| compound | symmetry | case | functional | remark | net magnetic moment μ [μB/atom] |
|---|---|---|---|---|---|
| Fe1 Rh2 Sn1 | I4/mmm, tetragonal | (100) facet, 8.2 Å thick layer | SOGGA | - | 0.97 |
| Pt3Ni | I4/mmm | (100) surface, 7.7 Å film | PBEsol | - | 0.31 |
| Co1 Cu2 Pt2 | R3m, rhombohedral | (11-20) facet, 6.7 Å thick layer | r²SCAN | - | 0.48 |
| cobalt monogermanide | Pnma, orthorhombic | (100) facet, 10.7 Å thick layer | HSE06 | doubtful: the cells may be in different spin or electronic states, so their differences needn't come from the stated change | 0.69 |
| rubidium hexafluororuthenate(V) | R-3m, rhombohedral | - | r2SCAN+D3(BJ)-ATM | - | 0.38 |
| Fe2Pt | I41/amd | (001) surface, 5.6 Å film | PBEsol | - | 2.10 |
| Fe3 Ni2 Pt1 | - | thin film exposing the (110) face, slab thickness of about 7 Å, surface indexed in the ordered cell | r²SCAN | - | 1.85 |
| Ca1 Ge2 Mn1 Pd1 | I-4m2, tetragonal | (100) facet, 6.2 Å thick layer | PBEsol | - | 0.65 |
| RbKNaCuF6 | F-43m | - | vdW-DF2 | - | 0.20 |
| Cl6 Ir1 Mn1 | C2, monoclinic | two-dimensional crystal, 1 monolayer | HLE17 | - | 0.50 |
| Al2 Co1 Ni2 | R-3m, rhombohedral | - | HSE06 | - | 0.31 |
| Ni5 Pt1 | P-3m1, trigonal | (10-10) facet, 6.6 Å thick layer | r²SCAN | - | 0.75 |
| I6 Na2 Re1 | P-31m, trigonal | - | M06-SX | not the ground state | 0.11 |
| Pd10 Ta1 V1 | C2/m, monoclinic | - | r²SCAN | - | 0.16 |
| Fe1 Nb1 P1 | Pnma, orthorhombic | (010) facet, 7.1 Å thick layer | LDA | - | 0.16 |
| dittmarite-type KH₂MnPO₅ | - | - | HSE06 | not the ground state | 0.50 |